Calculated properties

F3O3V2 in No. 5 was studied in r2SCAN+U, where its effective mass of holes in the b direction equals 3.4 m_0.
Within r2SCAN+rVV10, C2H2Cl2Cu2N3 in No. 52 is found to have an effective mass of holes in the b direction of 1.6 m_0, a hole eff. mass (c direction) of 8.1 m_0 and an effective hole mass parallel to a of 10 m_0.